PBE+D3(BJ) predicts that Br substituting for S (site 2 of 2) in In4TeSeS2 in P3m1 (1 in 8) (remark: doubtful) has a net spin magnetisation per cell of 0.112 Bohr magnetons and a maximum atom-resolved spin moment of 0.007 Bohr magnetons.

GGA-PBEsol predicts that Zr_Y in yttrium antimonide (YSb) in F-43m, no. 216 (1 in every 16 substituted) (remark: doubtful) has a net spin magnetisation per cell of 0.485 Bohr magnetons and a maximum atom-resolved spin moment of 0.047 Bohr magnetons.

AM05 predicts that S_Cl in potassium hexachloropalladate(IV) (K2PdCl6) in Fm-3m, no. 225 (16.7% S doping) has a net spin magnetisation per cell of 1 Bohr magnetons and a maximum atom-resolved spin moment of 0.822 Bohr magnetons.

GGA-PBE predicts that Sn_Ga (site 2 of 3) in Ga3AlS6 in R3, no. 146 (1 in every 9 substituted) (remark: doubtful) has a net spin magnetisation per cell of 0.262 Bohr magnetons and a maximum atom-resolved spin moment of 0.055 Bohr magnetons.

GGA-PBE predicts that a neutral Cu interstitial in Na3LiI4 in P-43m (32-atom cell) has a net spin magnetisation per cell of 1 Bohr magnetons and a maximum atom-resolved spin moment of 0.179 Bohr magnetons.

SCAN predicts that Bi_Se (site 3 of 4) in Hf3ZrSe8 in P2/m, no. 10 (1 in every 16 substituted) (remark: doubtful) has a net spin magnetisation per cell of 0.332 Bohr magnetons and a maximum atom-resolved spin moment of 0.035 Bohr magnetons.

r²SCAN gives V_Ga (q = 0) in a sheet of InGaSSe (36 atoms/cell) a net spin magnetisation per cell of 1 Bohr magnetons and a maximum atom-resolved spin moment of 0.034 Bohr magnetons.

LDA gives Na_Ca in Ca2SiCO6 in R32, no. 155 (25% Na doping) a net spin magnetisation per cell of 1 Bohr magnetons and a maximum atom-resolved spin moment of 0.127 Bohr magnetons.

GGA-PBEsol gives Pb substituting for Li (site 1 of 2) in Li2TaNbO6 in R3 (1 in 8) (remark: doubtful) a net spin magnetisation per cell of 0.045 Bohr magnetons and a maximum atom-resolved spin moment of 0.008 Bohr magnetons.

r²SCAN predicts that Hf_i (q = 0) in beta-hafnium nitride chloride (24-atom supercell, +1.6% in-plane biaxial strain, (0001)-oriented in the ordered crystal's frame) (remark: doubtful: the moment doesn't fit the electron count, so bands are partly filled on this k-mesh) has a net spin magnetisation per cell of 2.114 Bohr magnetons and a maximum atom-resolved spin moment of 1.118 Bohr magnetons.

AM05 predicts that In_Pb (site 1 of 2) in Pb2WMoO8 in C2, no. 5 (1 in every 4 substituted) has a net spin magnetisation per cell of 1 Bohr magnetons and a maximum atom-resolved spin moment of 0.199 Bohr magnetons.

GGA-PBE predicts that a neutral Bi-on-Te antisite (next to 3 Bi and 3 Sb) in a sheet of BiSbTe3 (20-atom cell) (remark: doubtful: the moment doesn't fit the electron count, so bands are partly filled on this k-mesh) has a net spin magnetisation per cell of 0.771 Bohr magnetons and a maximum atom-resolved spin moment of 0.116 Bohr magnetons.

GGA-PBEsol gives Au_Ir (site 1 of 2) in Ir3Co5 in Fmm2, no. 42 (-3.6% biaxial strain in the (100) plane ({11-20} of the parent hexagonal lattice), 16.7% Au doping) (remark: doubtful) a net spin magnetisation per cell of 15.7 Bohr magnetons.

r²SCAN predicts that a substitutional vanadium impurity at the Si site (site 2 of 2) in HfZrSi2O8 in Cm, no. 8 (12.5% V doping) has a net spin magnetisation per cell of 1 Bohr magnetons and a maximum atom-resolved spin moment of 0.706 Bohr magnetons.

GGA-PBEsol gives C_N (site 1 of 8) in Si5GeN8 in Pm, no. 6 (1 in every 16 substituted) a net spin magnetisation per cell of 1 Bohr magnetons and a maximum atom-resolved spin moment of 0.382 Bohr magnetons.

GGA-PBE predicts that Ge_Al (site 1 of 3) in Al3B5N8 in Cm, no. 8 (1 in every 6 substituted) has a net spin magnetisation per cell of 0.994 Bohr magnetons and a maximum atom-resolved spin moment of 0.477 Bohr magnetons.

r²SCAN predicts that V_Ga (q = 0) (site 2 of 5) in InGa5P2As4 in P3m1, no. 156 (36 atoms/cell) (remark: doubtful) has a net spin magnetisation per cell of 0.076 Bohr magnetons and a maximum atom-resolved spin moment of 0.014 Bohr magnetons.

GGA-PBEsol gives Pd substituting for Ni in IrCo2NiAl4 in P4/mmm (1 in 4) (remark: doubtful) a net spin magnetisation per cell of 3.451 Bohr magnetons.

r²SCAN predicts that V_Al (q = 0) in InAlN2 in P3m1, no. 156 (36 atoms/cell) has a net spin magnetisation per cell of 3 Bohr magnetons and a maximum atom-resolved spin moment of 0.504 Bohr magnetons.

BLYP predicts that Sb substituting for Se in Sr2SeS in P4/mmm (1 in 8) has a net spin magnetisation per cell of 1 Bohr magnetons and a maximum atom-resolved spin moment of 0.597 Bohr magnetons.

GGA-PBEsol gives F_O (site 3 of 8) in Mg5Zn3O8 in R3m, no. 160 (4.17% F doping) (remark: doubtful) a net spin magnetisation per cell of 0.303 Bohr magnetons and a maximum atom-resolved spin moment of 0.013 Bohr magnetons.

GGA-PBE gives S_As in wurtzite aluminum arsenide (1 in every 18 substituted) (remark: doubtful) a net spin magnetisation per cell of 0.282 Bohr magnetons and a maximum atom-resolved spin moment of 0.007 Bohr magnetons.

GGA-PBEsol predicts that As_Se (site 1 of 4) in Cd3ZnSe4 in P3m1, no. 156 (6.25% As doping) (remark: doubtful: the moment doesn't fit the electron count, so bands are partly filled on this k-mesh) has a net spin magnetisation per cell of 0.556 Bohr magnetons and a maximum atom-resolved spin moment of 0.103 Bohr magnetons.

GGA-PBE gives V_Zn (q = 0) in CdZnSnO4 in Pmma, no. 51 (28 atoms/cell) a net spin magnetisation per cell of 2.001 Bohr magnetons and a maximum atom-resolved spin moment of 0.434 Bohr magnetons.

rSCAN gives V_Ga (q = 0) in GaAl3N4 in C222, no. 21 (32-atom supercell under -2.4% (110) biaxial strain ({100} of the parent cubic lattice)) a net spin magnetisation per cell of 3 Bohr magnetons and a maximum atom-resolved spin moment of 0.491 Bohr magnetons.

GGA-PBEsol predicts that Pb substituting for Li in ferroelectric LiTaO3 in R3c (1 in 8) (remark: doubtful) has a net spin magnetisation per cell of 0.136 Bohr magnetons and a maximum atom-resolved spin moment of 0.030 Bohr magnetons.

r2SCAN+rVV10 predicts that a neutral Ge vacancy (site 1 of 4) in Ge4S2SeTe in Pm (32-atom cell) (remark: doubtful: the moment doesn't fit the electron count, so bands are partly filled on this k-mesh) has a net spin magnetisation per cell of 1.091 Bohr magnetons and a maximum atom-resolved spin moment of 0.219 Bohr magnetons.

optB88-vdW gives Cd_Fe in CrFeO3 in R-3, no. 148 (1 in every 8 substituted) a net spin magnetisation per cell of 12 Bohr magnetons and a maximum atom-resolved spin moment of 3.750 Bohr magnetons.

LDA gives F_i (q = 0) in PtSSe in P3m1, no. 156 (24 atoms/cell) (remark: doubtful) a net spin magnetisation per cell of 0.001 Bohr magnetons and a maximum atom-resolved spin moment of 0.000 Bohr magnetons.

WC gives a neutral Mn vacancy in K2MnF4 in I4/mmm (28-atom cell) (remark: doubtful: the moment doesn't fit the electron count, so bands are partly filled on this k-mesh) a net spin magnetisation per cell of 3.705 Bohr magnetons and a maximum atom-resolved spin moment of 4.163 Bohr magnetons.

LDA predicts that V_Tl (q = 0) in TlAlPAs in P3m1, no. 156 (36 atoms/cell) (remark: doubtful) has a net spin magnetisation per cell of 0.000 Bohr magnetons and a maximum atom-resolved spin moment of 0.000 Bohr magnetons.

rVV10 predicts that C_i (q = 0) in nickel phosphorus trisulfide (NiPS3) in C2/m, no. 12 (30 atoms/cell) has a net spin magnetisation per cell of 0.000 Bohr magnetons and a maximum atom-resolved spin moment of 1.100 Bohr magnetons.